Calculated properties

Within DFT (r2SCAN), KCoSi2O6 (No. 15) is found to have a D_calc of 3.63 g/cc, a ΔE vs. competing phases of 87 meV per atom and a cohesive energy of 5.59 eV atom⁻¹.
Within DFT (r2SCAN), Ni2FeSe4 (Fd-3m) is found to have a D_calc of 6.17 g/cc, a cohesive energy of 3.82 eV atom⁻¹ and an electronic density of states at the Fermi level N(EF) of 0.42 per eV per atom.
Within r²SCAN+U, CaNiO3 (P63/mmc) is found to have a D_calc of 4.47 g/cc.
Within r²SCAN+rVV10, LaOI2 (No. 12) is found to have a D_calc of 5.58 g/cc and a cohesive energy of 4.79 eV atom⁻¹.